DFT results

formula; space group; system; functional; result; lab value
bismuth telluride; No. 5; -; r2SCAN+rVV10; computed smallest direct gap 0.641 eV; Bi2Te3 (R-3m): smallest direct gap 0.18 eV
AgCl6RbSi; No. 149; under 4 GPa; GGA-PBEsol; volume 24.1 Å³ per atom; -